With r2SCAN+D3(BJ), we obtain for LuClBr₂ (C2/m) a mean bond length at the Lu site for 6-fold coordination of 2.692 Å.